Computed values

## MnV2Te6 (space group C2/m)
r²SCAN+rVV10 results
mean Bader basin volume (Mn): 12.2 Å³
mean Bader basin volume (V): 11.5 Å³
mean Bader basin volume (Te): 33.4 Å³